Task: estimate the r2SCAN result for the molybdenum nickel arsenide MoNiAs<sub>2</sub> in No. 194.
Answer: real part of the dielectric constant at a wavelength of 633 nm 10 and dielectric loss factor ε″ at 633 nm wavelength 22

Task: estimate the r2SCAN result for intermetallic YZr<sub>2</sub>In in No. 123.
Answer: real part of the dielectric constant at a wavelength of 633 nm -9.4 and dielectric loss factor ε″ at 633 nm wavelength 24

Q: What does r2SCAN give for the yttrium gold sulfide Y<sub>6</sub>AuS<sub>5</sub> in No. 12?
A: The real part of the dielectric constant at a wavelength of 633 nm is -7.7 and the dielectric loss factor ε″ at 633 nm wavelength is 12.

Task: estimate the r²SCAN+rVV10 result for the strontium scandium zirconium arsenide Sr<sub>2</sub>ScZrAs<sub>4</sub> in No. 10.
Answer: real part of the dielectric constant at a wavelength of 633 nm 4.4 and dielectric loss factor ε″ at 633 nm wavelength 10

Task: estimate the r2SCAN result for intermetallic TiMn<sub>2</sub>Al<sub>5</sub> in No. 139.
Answer: real part of the dielectric constant at a wavelength of 633 nm 3.2 and dielectric loss factor ε″ at 633 nm wavelength 26

Q: What does r2SCAN give for intermetallic CeZn<sub>5</sub> in No. 191?
A: The real part of the dielectric constant at a wavelength of 633 nm is -2.9 and the dielectric loss factor ε″ at 633 nm wavelength is 24.

Task: estimate the r2SCAN result for intermetallic YScAl in No. 189.
Answer: real part of the dielectric constant at a wavelength of 633 nm -5.4 and dielectric loss factor ε″ at 633 nm wavelength 15

Task: estimate the r2SCAN result for intermetallic Y<sub>12</sub>Cu<sub>6</sub>In in No. 204.
Answer: real part of the dielectric constant at a wavelength of 633 nm -2.7 and dielectric loss factor ε″ at 633 nm wavelength 16

Task: estimate the r2SCAN result for intermetallic InGa<sub>2</sub>Al<sub>2</sub> in No. 127.
Answer: real part of the dielectric constant at a wavelength of 633 nm -58 and dielectric loss factor ε″ at 633 nm wavelength 21

Task: estimate the r2SCAN result for the gold zinc antimonide Au<sub>6</sub>ZnSb in No. 123.
Answer: real part of the dielectric constant at a wavelength of 633 nm -15 and dielectric loss factor ε″ at 633 nm wavelength 16

Q: What does r2SCAN give for intermetallic La<sub>3</sub>Au<sub>2</sub>Zn<sub>9</sub> in No. 71?
A: The real part of the dielectric constant at a wavelength of 633 nm is -9.8 and the dielectric loss factor ε″ at 633 nm wavelength is 21.

Task: estimate the r2SCAN result for intermetallic YRhZn<sub>2</sub> in No. 63.
Answer: real part of the dielectric constant at a wavelength of 633 nm -8.8 and dielectric loss factor ε″ at 633 nm wavelength 15

Q: What does r²SCAN+rVV10 give for La4P3Te in P63/mmc?
A: The real part of the dielectric constant at a wavelength of 633 nm is 12 and the dielectric loss factor ε″ at 633 nm wavelength is 5.2.

Task: estimate the r2SCAN result for intermetallic CaAgAuAl<sub>2</sub> in No. 44.
Answer: real part of the dielectric constant at a wavelength of 633 nm -13 and dielectric loss factor ε″ at 633 nm wavelength 14

Task: estimate the r2SCAN result for intermetallic Ca<sub>3</sub>LaIr in No. 12.
Answer: real part of the dielectric constant at a wavelength of 633 nm -5.0 and dielectric loss factor ε″ at 633 nm wavelength 8.3

Task: estimate the r2SCAN result for the niobium tin antimonide Nb<sub>6</sub>SnSb in No. 38.
Answer: real part of the dielectric constant at a wavelength of 633 nm 2.2 and dielectric loss factor ε″ at 633 nm wavelength 25

Q: What does r2SCAN give for Ta2MoMn in Fm-3m?
A: The real part of the dielectric constant at a wavelength of 633 nm is 9.6 and the dielectric loss factor ε″ at 633 nm wavelength is 24.

Task: estimate the r2SCAN result for Sr2Cu3Ga4Ge in P-4m2.
Answer: real part of the dielectric constant at a wavelength of 633 nm -10 and dielectric loss factor ε″ at 633 nm wavelength 19

Q: What does r2SCAN give for intermetallic CaNiCu<sub>11</sub> in No. 12?
A: The real part of the dielectric constant at a wavelength of 633 nm is -10 and the dielectric loss factor ε″ at 633 nm wavelength is 14.

Q: What does r2SCAN give for Sc2Pt9Ge in P4/mmm?
A: The real part of the dielectric constant at a wavelength of 633 nm is 13 and the dielectric loss factor ε″ at 633 nm wavelength is 29.

Q: What does r2SCAN give for intermetallic Sr<sub>2</sub>AlSn in No. 11?
A: The real part of the dielectric constant at a wavelength of 633 nm is 5.7 and the dielectric loss factor ε″ at 633 nm wavelength is 15.

Task: estimate the r2SCAN result for intermetallic IrCuIn<sub>4</sub> in No. 140.
Answer: real part of the dielectric constant at a wavelength of 633 nm -6.9 and dielectric loss factor ε″ at 633 nm wavelength 13

Q: What does r2SCAN give for intermetallic Y<sub>6</sub>Zn<sub>2</sub>In in No. 71?
A: The real part of the dielectric constant at a wavelength of 633 nm is -6.2 and the dielectric loss factor ε″ at 633 nm wavelength is 13.

Q: What does r2SCAN give for the strontium palladium platinum boride SrPdPt<sub>3</sub>B in No. 191?
A: The real part of the dielectric constant at a wavelength of 633 nm is -1.8 and the dielectric loss factor ε″ at 633 nm wavelength is 18.

Task: estimate the r2SCAN result for Ga3Sn5 in P4/mmm.
Answer: real part of the dielectric constant at a wavelength of 633 nm -41 and dielectric loss factor ε″ at 633 nm wavelength 15

Task: estimate the r2SCAN result for Nb3RhC in Cmcm.
Answer: real part of the dielectric constant at a wavelength of 633 nm -1.3 and dielectric loss factor ε″ at 633 nm wavelength 26

Q: What does r2SCAN give for SrPdIn3 in I4mm?
A: The real part of the dielectric constant at a wavelength of 633 nm is -13 and the dielectric loss factor ε″ at 633 nm wavelength is 11.

Q: What does r2SCAN give for intermetallic Pt<sub>3</sub>Cu<sub>2</sub>Au in No. 70?
A: The real part of the dielectric constant at a wavelength of 633 nm is -13 and the dielectric loss factor ε″ at 633 nm wavelength is 22.

Task: estimate the r2SCAN result for the barium indium oxide Ba<sub>6</sub>In<sub>2</sub>O in No. 225.
Answer: real part of the dielectric constant at a wavelength of 633 nm -1.3 and dielectric loss factor ε″ at 633 nm wavelength 11

Task: estimate the r2SCAN result for the strontium iridium arsenide SrIrAs in No. 198.
Answer: real part of the dielectric constant at a wavelength of 633 nm 9.3 and dielectric loss factor ε″ at 633 nm wavelength 14

Task: estimate the r2SCAN result for intermetallic Ba<sub>2</sub>Rh<sub>3</sub>InSn<sub>4</sub> in No. 115.
Answer: real part of the dielectric constant at a wavelength of 633 nm -5.8 and dielectric loss factor ε″ at 633 nm wavelength 16

Task: estimate the r2SCAN result for the yttrium gold silicide YAuSi in No. 187.
Answer: real part of the dielectric constant at a wavelength of 633 nm -6.7 and dielectric loss factor ε″ at 633 nm wavelength 12